Calculated properties

Task: estimate the r2SCAN+rVV10 result for W(CO)6 on α-cristobalite SiO2 (101) with 4.9 CH3 groups bonded to Si per square nanometre (coverage 0.61 per nm², intact).
Answer: shortest nonbonded distance from adsorbate C to surface H 2.69 Å